Formula	Symmetry	Case	Functional	Remark	Result
the reaction BH2OH* → BH2* + OH* on Mo(111)	-	-	optB88-vdW//rev-vdW-DF2	not checked against measurements	ΔE_r (each adsorbed species calculated separately) -0.45 eV
slab model of the monoclinic HfO₂ (-101) surface (P21/c, free-standing, 8 cation layers)	-	NH substituted for O on both faces, 3 per face per 35 Å² cell	one-shot HSE06 on r²SCAN+rVV10 orbitals and geometries	not checked against measurements	surface energy σ (mean of both faces, relative to the crystal and free NH3 and H2O at 0 K) 2.74 J m⁻²; excess energy over the bulk monoclinic (P21/c) polymorph and free NH₃ and H₂O molecules at 0 K 740.4 meV per cation; energy of reaction of the bare film with NH₃ to release H₂O, per O replaced by NH (exothermic if negative) 0.912 eV
gas-phase reaction Hf(NMe2)3(OSiH3) → Hf(NMe2)2(OSiH3) + NMe2	-	-	ωB97M-V//PBE0-D3(BJ)	not checked against measurements	BDE at 298 K 392.9 kJ mol⁻¹; reaction Gibbs free energy at 298 K and 1 bar 334 kJ mol⁻¹; reaction Gibbs free energy at 500 K and 1 bar 292 kJ mol⁻¹; reaction Gibbs free energy at 700 K and 1 bar 252 kJ mol⁻¹
MoOCl₄ adsorbed on H-terminated Si(100)-(2×1) with one H per dimer atom	-	0.85 intact molecules per nm²	HSE06-D3//r²SCAN+rVV10	not checked against measurements; partly dissociated, with a bond stretched by over 18%; at best metastable, as a reacted form is lower in r2SCAN+rVV10; a bond of the surface opens	E_slab+ads − E_slab − E_ads,free -1.86 eV
gaseous Fe(dmamp)3	-	dmamp: 1-dimethylamino-2-methyl-2-propoxo	ωB97M-V//PBE0-D3(BJ)	-	multiplicity of the most stable spin state 6
an isolated pair of neutral C and Br atoms	-	lowest electronic state found, head-on collision, by centre-of-mass energy	scalar-relativistic CCSD(T)	not checked against measurements	apsis of the collision at 1 eV 1.385 Å; apsis of the collision at 3 eV 1.328 Å; apsis of the collision at 10 eV 1.206 Å; apsis of the collision at 30 eV 1.039 Å; apsis of the collision at 100 eV 0.808 Å; apsis of the collision at 300 eV 0.579 Å
O vacancy near the SiO₂/Si₃N₄ interface	-	a-Si₃N₄ side, 0.4 Å from interface 2, site with 2 Si nearest neighbors	HSE06	one site in one model; shallow levels aren't counted	stable charge state at the VBM of amorphous Si₃N₄ 2 e; charge state of lowest formation energy at the conduction band minimum of amorphous Si₃N₄ 0.00 e
CH₃C(C)N on the Al/Ni-terminated (110) surface of NiAl	-	-	r²SCAN+rVV10//rev-vdW-DF2	the same calculation in rev-vdW-DF2 missed its lab check	formation energy relative to CH₄(g), NH₃(g) and H₂(g) 4.29 eV
C	Fd-3m	interstitial C, charge +1, spin 1/2, about D2 symmetry, nucleus: C with 3 C at 1.28 to 1.41 Å, part of the defect and with the most spin, mean of 2 alike	r²SCAN on HSE06 geometries	-	atomic spin population (Voronoi partitioning) 0.374 electrons
formation of cyclo[C(CHC)CCCHCH]* and H* from cyclo[C(CHC)CCHCHCH]* on the Rh(211) facet	-	-	RPBE//rev-vdW-DF2	not checked against measurements	ΔE_r (each adsorbed species calculated separately) 0.15 eV
extra H atom at an interstitial site near the amorphous Al₂O₃/amorphous InGa₃Zn₂O₈ interface	-	depth of 5.7 Å in amorphous Al₂O₃ from interface 2, 1 O neighbor(s) in charge state +1, 2 Al neighbor(s) in charge state -1	r2SCAN	one site in one model; one charge is only metastable; the same calculation in HSE06 missed its lab check	thermodynamic charge-state transition energy (+1/0) measured from the valence band top of amorphous InGa₃Zn₂O₈ 4.54 eV
gas-phase dissociative electron attachment e⁻ + YMe2 → YMe + CH3⁻	-	-	ωB97M-V//ωB97X-D3(BJ)	not checked against measurements	thermochemical threshold at 0 K 2.27 eV
LaCuGe2	Cmcm	r2SCAN structure, axes c < a < b	HSE06 + Boltzmann transport with a constant mean free path	the same calculation in r2SCAN missed its lab check; the mean Hall coefficient's sign depends on the scattering that is assumed; so anisotropic that a polycrystal's value can lie far from the mean	low-field ordinary Hall constant at 295 K for a field applied along the a direction (positive if hole-like) 5.21 ×10⁻¹⁰ m³/C; low-field ordinary Hall constant at 295 K for a field applied along the b direction (positive if hole-like) 0.145 ×10⁻¹⁰ m³/C; ordinary Hall coefficient R_0 in the low-field limit (T = 295 K, H ∥ c, negative for electrons) -3.13 ×10⁻¹⁰ m³/C; directionally averaged low-field Hall coefficient R_0 at T = 295 K 0.741 ×10⁻¹⁰ m³/C
amorphous form of InGaZnO₄	-	In atom (neighbours O at 2.09, 2.09, 2.14 and 2.30 Å; H at 1.84 Å; nearest metal Ga at 3.14 Å; 1.84 Å from the defect) at an O vacancy holding one H (charge -1; as H on metal; the missing O was bonded to 1 In, 2 Ga and 1 Zn; nearest metals Ga at 2.0 Å, Zn at 2.0 Å, Ga at 2.2 Å, In at 2.4 Å and Zn at 3.3 Å)	r2SCAN	such values missed their lab check, which had only other elements; a learned potential made the glass; it may ionize in a larger cell; metals trap two of the electrons, and in HSE06 such forms are almost never as stable as charge +1	C_Q (e²qQ/h) of ¹¹⁵In -166 MHz; EFG tensor asymmetry 0.78
Chevrel-phase Mo₃Se₄	-	geometry optimized at the r²SCAN level	HSE06 + Boltzmann transport with a constant relaxation time	the same calculation in r2SCAN missed its lab check on Hall coefficients for a constant mean free path; this method found a gap on its coarse mesh, which may be false	low-field ordinary Hall constant at 295 K for a field applied along the a direction (positive if hole-like) 8.45 ×10⁻¹⁰ m³/C; ordinary Hall coefficient R_0 in the low-field limit (T = 295 K, H ∥ c, negative for electrons) 78.2 ×10⁻¹⁰ m³/C; directionally averaged low-field Hall coefficient R_0 at T = 295 K 31.7 ×10⁻¹⁰ m³/C
breaking of the Si–N bond by two molecules of aqueous HF in a SiF₃-NHSiH₃ cluster representing silicon nitride	-	explicit solvation by 3 extra waters, 1 molar etchant in preassociated form, associative channel	LC-ωPBE-D3(BJ)/SMD//B3LYP-D4	this method missed its lab check; in ωB97M-V/SMD it lies below a neighboring minimum, so is no barrier from that side	ΔG(separated reactants → TS2) at 25 °C (H transfer) 6.1 kJ mol⁻¹
fcc Ir	Fm-3m	Co on Ir's site next to a vacancy of Ir, in the lowest form on its migration path	PBEsol	this method missed its lab check	relaxation volume ΔV_rel -8.2 Å^3
a free-standing (011) film of 8 cation layers cut from polar orthorhombic (Pca21) ZrO2	-	polar axis c, with 3 NH3 taken up on each face per 38 Å² cell	r²SCAN+rVV10	not checked against measurements; it may have no barrier to the lower form; only metastable	fraction of the bulk polar displacement present at the slab centre, along the bulk polar direction 65 %; magnitude of the in-plane cation off-centering relative to the anions at the slab center 0.201 Å; mid-film polar displacement δ_z (cations relative to anions, z toward the positive face) 0.066 Å
amorphous SiO₂ surface with Si-CH₃ species at an areal density of 4.1 nm⁻²	-	surface C atom (bonded to 3 H, and to C of the adsorbate; 0.1 Å above the adsorbate-free surface's top heavy atom) beside reacted hexafluoroacetylacetone (enol) (turned into C6H5F6O2 (with CH3 from the slab, on Si)), areal coverage of 0.69 per square nanometer	r²SCAN+rVV10	one small patch, and a learned potential made the glass; other products may be lower	shortest C–H bond 1.08 Å; max. C-H bond distance 1.09 Å; C–C bond length to the adsorbate 1.53 Å
monoclinic Hf₀.₅Zr₀.₅O₂, space group P21/c, with Gd on 3.12% and Ta on 3.12% of cation sites	-	cell and ions relaxed to zero stress, single Hf₁₅Zr₁₅GdTaO₆₄ SQS cell	r2SCAN	-	mean static dielectric constant at fixed strain 19.2; smallest principal value of ε_r^S (static) 15.7; ε_2^S (static, ε_1^S ≤ ε_2^S ≤ ε_3^S, principal values) 20.0; largest principal static ε_r at constant strain 21.8
Pt5SiSb	P4/mmm	r2SCAN structure	HSE06 + Boltzmann transport with a constant relaxation time	the same calculation in r2SCAN missed its lab check on Hall coefficients for a constant mean free path	low-field ordinary Hall constant at 295 K for a field applied along the a direction (positive if hole-like) -1.04 ×10⁻¹⁰ m³/C; ordinary Hall coefficient R_0 in the low-field limit (T = 295 K, H ∥ c, negative for electrons) 1.11 ×10⁻¹⁰ m³/C; directionally averaged low-field Hall coefficient R_0 at T = 295 K -0.325 ×10⁻¹⁰ m³/C
free-electron attachment to vapor-phase (CF₃)₂C=CH₂ with dissociation into (CF₃)₂CCH and H⁻	-	parent molecule: hexafluoroisobutene	r²SCAN-D4//ωB97X-D3(BJ)	not checked against measurements	thermochemical threshold at 0 K 3.95 eV
La-substituted wurtzite Zn₀.₆₇Mg₀.₃₃O (cation-site fraction 8.33%) with compensating cation vacancies (cation-site fraction 4.17%)	-	zero pressure, one Zn₂₆Mg₁₆La₄O₄₈ SQS, single-domain state	HSE06	not checked against measurements	stress-form piezoelectric constant (e33) 1.25 C/m²; stress-form piezoelectric constant (e31) -0.73 C/m²; stress-form piezoelectric constant (e15) -0.65 C/m²; e31,f -1.37 C/m²
V_O with added N near the a-HfO₂/a-InGa₃Zn₂O₈ interface	-	z = 0.1 Å into amorphous HfO₂, with z = 0 at interface 2	HSE06	one site in one model; this method missed its lab check	isotropic N-14 hyperfine coupling constant of the atom with the largest spin density, charge state +2 21.3 MHz
amorphous In-Ga-Zn oxide (In:Ga:Zn = 5:1:6)	-	Zn atom (bonded to 4 O and 1 H; to 4 O without the defect; 1.71 Å from the defect) at interstitial H (charge -1; as H on metal; nearest metals Zn at 1.6 Å, Zn at 1.7 Å, In at 2.7 Å, In at 3.4 Å and Ga at 3.6 Å)	r2SCAN	such values missed their lab check; a learned potential made the glass; usually not the lowest form at this charge; includes a lasting rearrangement of the glass	nuclear quadrupole coupling constant C_Q of ⁶⁷Zn 15.3 MHz; EFG tensor asymmetry 0.59
gaseous GaCl(NEt2)	-	name: chloro(diethylamido)gallium	ωB97M-V//ωB97X-D3(BJ)	-	Ga 4s weight in the excess-electron MO of the relaxed anion 42 %; Ga 4p weight in the excess-electron MO of the relaxed anion 24 %; Cl 3p weight in the excess-electron MO of the relaxed anion 14 %; N 2p weight in the excess-electron MO of the relaxed anion 9 %; r_rms of the extra electron's orbital in the relaxed anion 2.0 Å
oxygen-deficient Sc-doped rutile TiO₂ (2 Ti-site Sc and 1 O vacancy in 8 f.u.)	-	lowest arrangement found, (110) film clamped to the lattice of IrO2, space group Imm2	r²SCAN+rVV10	not checked against measurements; for one orientation of the dopants	O weight at the valence band maximum (VBM) 0.98; fractional contribution of titanium to the conduction band edge 0.88; fractional contribution of oxygen to the conduction band edge 0.08
the aqueous cleavage of the Ge-O bond of Ge(OH)3-OGe(OH)3 (a cluster model of GeO2) by H2O2 (keeping its O-O bond)	-	3 further explicit waters, etchant at 1 mol/L, associative path	B3LYP-D4/C-PCM	this method missed its lab check	Gibbs free energy increase at 25 °C between the two points that define the ωB97M-V barrier 34.5 kJ mol⁻¹
the reaction Al(CH3CH(CH2)CH3)3Br* → Al(CH3CH(CH2)CH3)2Br* + CH3CH(CH2)CH3* on Al/Sc-terminated Al3Sc(111)	-	-	harmonic transition-state theory on r²SCAN+rVV10//rev-vdW-DF2	the same calculation in rev-vdW-DF2 missed its lab check on barriers	log₁₀ of the forward rate constant k_f (s⁻¹) at 200 °C 6.1; log₁₀ of the forward rate constant k_f (s⁻¹) at 300 °C 7.2; log₁₀ of the forward rate constant k_f (s⁻¹) at 400 °C 8.0; log10 k_b (s⁻¹ per site, unit coverages) at 300 °C 1.4
O vacancy in a stack of amorphous SiO₂ sandwiched between Ru(0001) electrodes, with an excess of 1.1 O per nm²	-	interface 1, a-SiO₂ side, 8.3 Å from the electrode's surface plane, site bonded to 2 Si, 10.5×10¹³ /cm²	LAK	one site in one model	q at E_F of the electrode 0.00 e; number of electrons transferred from the defect to the electrode (Bader) 0.00
beta-gallium oxide	#12	arsenic substituting for oxygen, on O bonded to 3 Ga at 1.91 Å on average, magnetization 0 μB per cell at charge +1 and 1 μB per cell at charge 0, not the lowest-energy form at charge +1	DD-r²SCAN + one-dimensional multiphonon theory with HSE06 coupling	a lower electronic state was found; one charge is never the lowest (negative U); one vibration describes it poorly; from an extrapolated curve; other routes probably dominate; such values missed their lab check badly, and real capture can be far faster	electron capture cross-section σ_n at 300 K via direct multiphonon emission, defect charge q = +1 before capture 6.8e-17 cm²
tetragonal Hf₂Al	#140	geometry optimized at the r²SCAN level	LAK	-	average Fermi velocity 4.15 ×10⁵ m/s